Calculated properties

PBE predicts that Al4CuIr (I422, No. 97) has a unit-cell edge length a of 6.083 Å and a cell parameter along the c axis of 5.012 Å.
PBEsol gives the neutral Va(Zr) defect in CuZrTa (I4mm, No. 107) (27-atom cell) a mean radial displacement of the defect's first coordination shell (positive outward) of -0.061 Å and a maximum change in position of a host atom of 0.212 Å.